DFT results

Q: What does r2SCAN meta-GGA give for Sr<sub>2</sub>Zr<sub>2</sub>Sb<sub>2</sub>OF<sub>2</sub> (I4/mmm)?
A: The formation energy is -2.53 eV/atom.

Q: What does r2SCAN meta-GGA give for Tl<sub>2</sub>GaCrO<sub>6</sub> (C2/m)?
A: The formation energy is -1.48 eV/atom.